Simulation summary

crystal	symmetry	system	functional	remark	result
ordered Ta$_{0.5}$Nb$_{0.5}$SiP	P4mm, #99	$\mathrm{As_{P}}$ defect (next to 4 Nb, 4 P and 1 Ta), 1/16 substitution	HSEsol	-	density of states within about 0.4 eV of the Fermi level 0.181 states/eV per atom
Zr5Fe4Rh	P4/mmm	-	PBEsol+DMFT	-	largest lasting moment of a d shell in the paramagnet 0.459 μB; largest instantaneous moment of a d shell 1.740 μB; mass enhancement of the quasiparticles 1.502
Ba$_{8}$BO$_{15}$	Cm, #8	-	r²SCAN+D4	-	largest spin moment on one atom 0.080 μB
LaInOSe$_{2}$	P4/nmm, #129	(100) surface, 8.2 Å slab	GGA-PBEsol	-	electron affinity 3.33 eV
TiTaMo2	P4/mmm	neutral Ta vacancy, 32-atom cell	r2SCAN meta-GGA	-	mean outward shift of the defect site's first shell of neighbours -0.178 Å; largest shift of a host atom 0.179 Å
Co$_{3}$Al$_{2}$Si (cobalt aluminum silicide)	P4/mmm, #123	(110) surface, 7.9 Å slab	GGA-PBEsol	-	density of states within about 0.2 eV of the Fermi level 0.455 states/eV per atom; spin polarisation near the Fermi level 7.77 %; largest spin moment on one atom 0.234 μB
RbNaZnS$_{2}$ (rubidium sodium zinc sulfide)	C2/c, #15	$\mathrm{Cu_{Zn}}$ defect, 1/6 substitution	GGA-PBEsol	-	substitution energy 1.78 eV
MgSc3S	Pm-3m	Mn substituting for Mg, 1 in 8	optB88-vdW	-	spin polarisation near the Fermi level -4.34 %; net spin moment of the cell 3.279 μB; largest spin moment on one atom 3.676 μB
TlCoB2O6	R-3	neutral O vacancy, 30-atom cell, from the pure elements	HSE06 hybrid DFT	doubtful: it includes the strain energy of another functional's geometry	defect formation energy 2.47 eV
ordered ZnSe$_{0.125}$Te$_{0.875}$	P3m1, #156	neutral $\mathrm{V_{Te}}$ defect (site 2 of 7), 48 atoms/cell	r2SCAN meta-GGA	-	calculated widest gap near the Fermi level 1.166 eV; calculated gap between filled and empty levels 1.166 eV
Ta-Nb-Al compound TaNb$_{2}$Al$_{9}$	C2/m, #12	-	DFT-LDA	doubtful: it includes the strain energy of another functional's geometry	energy of formation -0.39 eV/atom
Mg7Y3Ru	P63/mmc	-	r2SCAN meta-GGA	-	lattice constant a 10.20 Å; lattice constant c 6.056 Å
BaPd2InGe	P4/nmm	(100) surface, 4.5 Å film	HSEsol	-	density of states within about 0.2 eV of the Fermi level 0.367 states/eV per atom
CoPt$_{3}$Ni$_{2}$Si$_{6}$ (cobalt platinum nickel silicide)	P4mm, #99	$\mathrm{Li_{Ni}}$ defect (site 1 of 2), 1/8 substitution	HSE06 hybrid DFT	-	density of states within about 0.4 eV of the Fermi level 0.155 states/eV per atom
Zr$_{3}$RhN (zirconium rhodium nitride)	Cmcm, #63	(110) surface, 9.4 Å slab	MGGAC	-	density of states within about 0.2 eV of the Fermi level 0.816 states/eV per atom
MgIn$_{2}$GeN$_{4}$	I$\bar{4}$2m, #121	$\mathrm{Sb_{Mg}}$ defect, 1/4 substitution	PBEsol+D3(BJ)	doubtful: it includes the strain energy of another functional's geometry	substitution energy 4.77 eV
Ni$_{6}$SnTe$_{2}$ (nickel tin telluride)	I4mm, #107	(100) surface, 7.5 Å slab	HSE06 hybrid DFT	-	calculated band gap 0.00 eV
ordered W$_{0.75}$Mo$_{0.25}$SSe$_{0.5}$Te$_{0.5}$	P3m1, #156	neutral $\mathrm{V_{Mo}}$ defect, 48 atoms per supercell, pure elements as reference	GGA-PBEsol	doubtful: it includes the strain energy of another functional's geometry	defect formation energy 6.26 eV
InFeF3	Pm-3m	Hg substituting for In, 1 in 8	DFT-LDA	doubtful: it includes the strain energy of another functional's geometry	substitution energy 0.78 eV
ordered Cs$_{0.5}$Rb$_{0.5}$H	P4/mmm, #123	neutral $\mathrm{V_{Rb}}$ defect, 32 atoms/cell	r2SCAN meta-GGA	-	calculated widest gap near the Fermi level 3.047 eV; calculated gap between filled and empty levels 0.000 eV
Sr4RuMnO8	Cmmm	-	HSE06 hybrid DFT	not the ground state	density of states within about 0.4 eV of the Fermi level 0.101 states/eV per atom; spin polarisation near the Fermi level -7.55 %; largest spin moment on one atom 3.046 μB
Nb-Mo compound NbMo$_{8}$	I4/mmm, #139	(110) surface, 6.7 Å slab	GGA-PBEsol	-	density of states within about 0.2 eV of the Fermi level 1.014 states/eV per atom
LaPd$_{6}$Te$_{2}$ (lanthanum palladium telluride)	I4mm, #107	(100) surface, 6.2 Å slab	BEEF-vdW	-	work function 4.40 eV
SiP	-	sheet	HSE06 hybrid DFT	-	electron affinity 4.30 eV